Computed values

Formula  Symmetry  Theory  Remark  Highest optical phonon frequency at Γ [cm⁻¹]
V5Co  Cmmm  r²SCAN  without LO-TO splitting  317